Within harmonic transition-state theory on r2SCAN+rVV10//rev-vdW-DF2, the splitting of adsorbed SiBr$_{2}$I into adsorbed SiBr$_{2}$ and one iodine adatom on the silicon-terminated (10$\bar{1}$1) plane of hexagonal MoSi$_{2}$ (remark: the same calculation in rev-vdW-DF2 missed its lab check on barriers; the surface itself rearranges) is found to have a log10 k$_{f}$(200 °C) in s⁻¹ of 11.6, a log10 k$_{f}$(300 °C) in s⁻¹ of 11.8, a log10 k$_{f}$(400 °C) in s⁻¹ of 12.0 and a log10 of the reverse rate constant in s⁻¹ at 300 °C, per site at unit coverages of 4.0.
Within rev-vdW-DF2//r2SCAN+rVV10, Mo(110) with 7.2 Cl atoms per nm² coadsorbed with a pre-existing (2×1) half monolayer of O in three-fold hollow sites (cell area 1.12 nm²) (remark: a rebuilt layer, which a real surface needn't reach; r2SCAN+rVV10 missed its lab check on level shifts) is found to have an electronic work function of 5.25 eV and a Δφ vs. the unmodified surface of -0.08 eV.
Within CCSD(T)//ωB97X-D3(BJ), gaseous AlCl2(NSi2H6) (name: dichloro(disilylamido)aluminium) is found to have a vertical ionisation energy (VIE) of 10.27 eV.
Within scalar-relativistic LDA, a free pair of neutral vanadium and copper atoms (lowest-energy state found, classical scattering from the repulsive branch, as a function of c.m. collision energy) (remark: not checked against measurements) is found to have a transport cross-section σ$_{tr}$ at E = 100 eV of 3.15 Å², a transport cross-section σ$_{tr}$ at E = 300 eV of 1.94 Å², a transport cross-section σ$_{tr}$ at E = 1000 eV of 1.03 Å² and a transport cross-section σ$_{tr}$ at E = 3000 eV of 0.541 Å².
Within PBE0-D3(BJ)/SMD//B3LYP-D4 with no outer waters, the aqueous conversion of [Zn(HPO4)(H2O)5] (octahedral, singlet, ligand bound by 1 phosphoryl O, protonated at phosphoryl O) to [Zn(HPO4)(H2O)3] (tetrahedral, singlet, ligand bound by 1 phosphoryl O, protonated at phosphoryl O) (balanced by liquid water; ligand, in any protonation state: phosphate) (remark: not checked against measurements) is found to have a ΔG° at 25 °C of 14.7 kJ mol⁻¹.
Within r2SCAN+rVV10//rev-vdW-DF2, the reaction Rh(C2H4)2Cp(g) + 49/4 O2(g) → Rh(s) + 9 CO2(g) + 13/2 H2O(g) (remark: this method missed its lab check, putting depositions too far uphill) is found to have a reaction energy (electronic) of -51.45 eV, a reaction free energy ΔG(T = 200 °C, p$_{i}$ = 1 bar for each gas) of -52.29 eV, a reaction free energy ΔG(T = 300 °C, p$_{i}$ = 1 bar for each gas) of -52.54 eV and a reaction free energy ΔG(T = 400 °C, p$_{i}$ = 1 bar for each gas) of -52.79 eV.
P42/nmc-phase HfO$_{2}$ (tetragonal) (σ$_{ij}$ = 0 for all components) was studied in r2SCAN+rVV10 (remark: this method missed its lab check), where its energy difference from the polar Pca2_1 phase, E − E(Pca2_1) equals 81.3 meV per formula unit.
MoO2Cl2 adsorbed on a full inhibitor layer of bis(dimethylamino)dimethylsilane (bound by SiMe2(NMe2)2 → SiC6H17N2* + ½ H2; 1.9 per nm²), less one molecule per cell, on Ru(0001) (clean surface) (supercell area of 1.57 nm²) was studied in optB88-vdW//r2SCAN+rVV10 (remark: not checked against measurements), where its molecular ΔE$_{ads}$ (negative for binding) equals -3.11 eV.
a vacant O site near the interface of orthorhombic-phase Hf$_{0.5}$Zr$_{0.5}$O$_{2}$(100) on amorphous SiO$_{2}$ (0.3 Å into the orthorhombic Hf0.5Zr0.5O2 from interface 2, at a site bonded to 1 Hf + 1 Si + 1 Zr) was studied in HSE06 hybrid DFT (remark: one site in one model; this method missed its lab check), where its -1/-2 CTL referenced to the VBM of amorphous SiO$_{2}$ equals 5.89 eV and its E$_{CBM}$(a-SiO$_{2}$) − ε(-1/-2) equals 1.58 eV.
Within rev-vdW-DF2, pseudomorphic Mo on Zn(0001) (remark: the same calculation in r2SCAN+rVV10 missed its lab check on wetting; a layer relaxed to another structure in this method) is found to have an incremental formation energy per atom of layer 2 vs. unstrained bulk metal of 0.48 eV and an incremental formation energy per atom of layer 3 vs. unstrained bulk metal of 0.55 eV.
Within HSE06 hybrid DFT, a Si dangling bond (backed by three Si, a model of the Pb1 centre) with As in place of the Si near the interface of (001) silicon with a SiO$_{2}$ overlayer (z = 0.7 Å into Si, with z = 0 at interface 2) (remark: one site in one model; shallow levels aren't counted) is found to have a stable defect charge state q from VBM to CBM of Si of 0.00 e.
Within r2SCAN on r2SCAN+rVV10 geometries, a free-standing (100) film of 6 cation layers cut from polar orthorhombic (Pca21) Hf0.5Zr0.5O2 (polar axis c, Hf and Zr in alternate planes, with 2 HCl taken up on each face per 26 Å² cell) (remark: not checked against measurements; sensitive to the arrangement of H) is found to have a ΔE$_{vac}$ (P+ surface minus P− surface) of -0.24 eV.
HF$_{2}$⁻-mediated Hf–O bond cleavage in the HfF$_{3}$-OSi(OH)$_{3}$ cluster model of hafnium silicate in aqueous solution (3 additional explicit waters, etchant concentration 1 mol/L, via initial coordination of the entering group to the metal) was studied in r2SCAN-D4/SMD//B3LYP-D4 (remark: this method missed its lab check; includes the metal's uptake of water; the metal may hold too few waters; forms with a further bridge, which can be much lower, were left out), where its ΔG$_{RC}$ relative to isolated reactants (T = 25 °C) equals -103.4 kJ mol⁻¹, its G(TS1) − G(separated reactants) for Hf–F formation at 25 °C equals -65.1 kJ mol⁻¹, its ΔG of the first intermediate (bond unbroken, new non-aqua ligand on the metal) vs. separated reactants at 25 °C equals -121.2 kJ mol⁻¹, its TS2 free energy referenced to the free reactants (H-transfer step, T = 25 °C) equals -119.2 kJ mol⁻¹, its G(INT2) − G(separated reactants) at 25 °C (bond intact, new non-aqua ligand on the metal) equals -114.7 kJ mol⁻¹ and its free energy at 25 °C of the third activated complex (cleavage of the Hf-O bond) with the separated reactants taken as zero equals -81.2 kJ mol⁻¹.
One CO molecule in amorphous SiO$_{2}$ containing one OH for every six silicon atoms (simulated as Si$_{36}$O$_{75}$H$_{6}$) (bottleneck of one cell, d(center–nearest atom) = 2.35 Å in the unperturbed host, guest–host d$_{min}$ = 2.55 Å for C···O) was studied in PBE0-D3(BJ) on r2SCAN+rVV10 geometries (remark: not checked against measurements; the glass is a bond-switching model; one of the path's saddles is unconfirmed, so the barrier may be too low), where its E$_{a}$ for permeation (highest transition state on the easiest route through the glass vs. the free gas) equals 0.30 eV and its diffusion activation energy E$_{D}$ (maximum along the most favourable pathway through the glass, measured from the most stable site) equals 0.66 eV.
antipolar orthorhombic (Pbca) ZrO2 with Sr on 3.12% of the cation sites and compensating vacancies on 1.56% of the O sites (clamped to the polar phase's (001) plane at -1% biaxial strain, in its own lowest orientation, one quasi-random Zr31SrO63 cell) was studied in r2SCAN meta-GGA (remark: not checked against measurements), where its calculated bandgap energy (counting any defect levels) equals 4.3 eV.
hydroxylated anatase TiO$_{2}$(001) (4.7 nm⁻² terminal OH) with 1.6 nm⁻² adsorbed HCl (cell area 1.28 nm²) was studied in HSE06//r2SCAN+rVV10, where its vacuum-referenced valence-band maximum (VBM) of the slab equals -7.95 eV and its conduction band minimum of the slab relative to vacuum equals -4.63 eV.
Randomly located carbon interstitial defects (C_i) in cubic wolfram (space group Im$\bar{3}$m) (defect-to-lattice-site ratio 3.0:100, frozen ions, orientationally averaged) was studied in r2SCAN + Kubo-Greenwood on PBEsol geometries (remark: not checked against measurements; spin-orbit coupling, which is left out, would probably raise it), where its residual electrical resistivity equals 21.2 μΩ cm and its ratio of residual resistivity ρ$_{0}$ to defect content equals 7.1 μΩ cm per % of sites.
the short-circuited W(110)/Pca2_1-Hf$_{0.5}$Zr$_{0.5}$O$_{2}$(001)/W(110) heterostructure (8 cation planes thick, ordered alloy, bcc W strained to fit the film, abrupt single-domain model, polarization counted from cubic fluorite, with W in place of all the outermost cations and 1 O added for each outermost cation at its top interface, at the bottom electrode) was studied in PBEsol on r2SCAN+rVV10 geometries (remark: the same calculation in r2SCAN+rVV10 missed its lab check; includes any change in the interface's bonding), where its ΔΦ$_{B}$ for electrons (P away from electrode − P toward electrode) equals -0.40 eV.
the Si⁻ + SiH$_{3}$O channel in DEA to Si(OSiH$_{3}$) in the gas phase was studied in B2GP-PLYP-D3(BJ)//ωB97X-D3(BJ) (remark: not checked against measurements), where its minimum energy thermochemically required for the reaction at 0 K equals 4.01 eV.
Within r2SCAN meta-GGA, an In atom (bonded to 4 O; to 5 O without the defect; 2.64 Å from the defect) at an O vacancy (charge +2; the missing O was bonded to 2 In and 1 Zn; nearest metals In at 2.3 Å, In at 2.6 Å, Zn at 2.8 Å, Ga at 2.9 Å and Ga at 3.4 Å) in amorphous multicomponent oxide with In, Ga and Zn cations in a mole ratio of 3:2:1 (remark: such values missed their lab check, which had only other elements; a learned potential made the glass) is found to have a ¹¹⁵In quadrupolar coupling constant C_Q of 200 MHz and a η$_{Q}$ of 0.67.
Within RPBE, substitutional Cl on Ti sites at the (101) twin boundary of C54-TiSi$_{2}$ (solute coverage of one atom per 0.80 nm², a < b < c setting) (remark: not checked against measurements; the solute relaxes over 1 Å off that site) is found to have an impurity segregation energy at the most favourable site with respect to a substitutional lattice site in bulk TiSi$_{2}$ (negative = exothermic) of -0.34 eV.
Within RPBE, HF on the clean TiN(111) surface, Ti-terminated (adsorbed as the whole molecule, 1.08 per square nanometre) (remark: the slab's magnetism is unchecked; at best metastable, as a reacted form is lower in r2SCAN+rVV10) is found to have a d$_{min}$(F_ads-Ti_surf) of 2.34 Å.
YRh5 (space group P6/mmm) (r2SCAN structure) was studied in r2SCAN + spin-orbit coupling, where its resistivity–mean free path product for transport along a, constant-λ approximation equals 9.37 ×10⁻¹⁶ Ω m², its resistivity–mean free path product for transport along c, constant-λ approximation equals 6.10 ×10⁻¹⁶ Ω m² and its constant-mean-free-path ρλ (harmonic mean over the three principal axes) equals 7.95 ×10⁻¹⁶ Ω m².
Within r2SCAN + Boltzmann transport with a constant mean free path, cubic ScNi$_{2}$ (space group Fd$\bar{3}$m) (r2SCAN-optimized geometry) (remark: not checked against measurements) is found to have a relative resistivity change in a transverse magnetic field (orbital effect, averaged over three axes, B times mean free path of 100 T nm) of 1.6 %, a relative resistivity change in a transverse magnetic field (orbital effect, averaged over three axes, B times mean free path of 1000 T nm) of 58 %, an orbital magnetoresistance with field parallel to current (average of three axes, B times mean free path = 100 T nm) of 0.96 % and an orbital magnetoresistance with field parallel to current (average of three axes, B times mean free path = 1000 T nm) of 21 %.
Ge substituting for P at an intrinsic stacking fault (ISF) on (111) in cubic indium monophosphide (space group F$\bar{4}$3m) (q = -1, with respect to the same defect in the bulk on the polar fault's low-energy side) was studied in r2SCAN (VASP) (remark: not checked against measurements; uncertain by about 0.005 eV from the potential step across the fault), where its site energy at 0.4 Å from the fault center toward the anion face (hexagonal stacking) equals 0.028 eV, its site energy ΔE in a hexagonal (h) stacking environment, 3.0 Å from the centre of the planar defect towards the cation-terminated face equals 0.036 eV, its site energy E$_{site}$ in cubic (ABC) stacking at a distance of 3.9 Å from the central plane of the fault in the anion-face direction equals 0.008 eV and its site energy E$_{site}$ in cubic (ABC) stacking at a distance of 10.7 Å from the central plane of the fault in the anion-face direction equals 0.000 eV.
Within PBE0-D3(BJ)//ωB97X-D3(BJ), the reactant complex of the gas-phase ligand exchange MoO2I2 + SiH3N(CH3)2 → MoO2(N(CH3)2)I + SiH3I (singlet) (remark: not checked against measurements) is found to have an enthalpy change from the free reactants at 298 K of -44.9 kJ mol⁻¹.
O interstitial in a TiN(111)/monoclinic HfO$_{2}$(001)/TiN(111) stack (in monoclinic HfO$_{2}$, 7.2 Å from the outermost electrode plane at interface 1, 6.3×10¹³ cm⁻²) was studied in HSE06 hybrid DFT (remark: one site in one model; the defect moves or rebonds away from this site; includes a wider rearrangement of the stack; far spins add noise; only one void was searched; not checked against measurements), where its E$_{f}$ at the electrode's E$_{F}$ (O$_{2}$ molecule reference) equals -4.74 eV.
the gas-phase dissociation SnH3Et⁺ (in loosely held pieces) → SnH3 + C2H5⁺ was studied in ωB97M-V//ωB97X-D3(BJ) (remark: not checked against measurements), where its D(0 K) equals 2.18 eV.
Within harmonic transition-state theory on r2SCAN+rVV10//rev-vdW-DF2, the bond scission of adsorbed CHCHC that gives CHC* and CH* on the Si-terminated (111) surface of NiSi$_{2}$ (remark: the same calculation in rev-vdW-DF2 missed its lab check on barriers; a much lower path may exist) is found to have a log10 k$_{f}$(200 °C) in s⁻¹ of -17.1, a log10 k$_{f}$(300 °C) in s⁻¹ of -11.8, a log10 k$_{f}$(400 °C) in s⁻¹ of -8.1 and a log10 of the reverse rate constant in s⁻¹ at 300 °C, per site at unit coverages of 1.9.
Within r2SCAN+rVV10 with PBEsol's Born charges and ε∞, SrTiO$_{3}$ (perovskite) ((111) film clamped to the lattice of SrNbO3, space group Cc, pseudocubic axes a ≤ b ≤ c, single domain at 0 K and fixed strain) (remark: this method missed its lab check; the cell is polar, so this may be a frozen ferroelectric's response; omits the quantum motion that keeps real SrTiO3 non-polar) is found to have a static relative permittivity ε$_{r}$ (lowest principal value) of 46.6, a middle principal value of the diagonalised static permittivity tensor of 61.7 and a static relative permittivity ε$_{r}$ (maximum principal value) of 153.
Within LAK on r2SCAN geometries, an In atom (bonded to 6 O; 2.59 Å from the defect) at interstitial H (charge -1; as a hydroxyl; nearest metals In at 2.6 Å, In at 2.6 Å, In at 2.7 Å, Ga at 2.8 Å and In at 2.8 Å) in amorphous multicomponent oxide with In, Ga and Zn cations in a mole ratio of 2:2:1 (remark: such values missed their lab check, which had only other elements; a learned potential made the glass; it may ionize in a larger cell; metals trap two of the electrons, and in HSE06 such forms are almost never as stable as charge +1) is found to have a ¹¹⁵In quadrupolar coupling constant C_Q of -102 MHz.
Within r2SCAN-D4/SMD//B3LYP-D4 with no outer waters and a literature proton hydration energy, the dissociation equilibrium [Zn(C$_{3}$H$_{4}$N$_{2}$)(H$_{2}$O)$_{5}$]²⁺ ⇄ H⁺ + [Zn(C$_{3}$H$_{4}$N$_{2}$)(OH)(H$_{2}$O)$_{3}$]⁺ + H$_{2}$O in aqueous medium (ligand, in any protonation state: pyrazole) (remark: the same calculation in ωB97M-V/SMD missed its lab check; the method's mean absolute error on like measurements is 4.0 log units) is found to have an acid dissociation constant (pKa) at 25 °C of 8.4.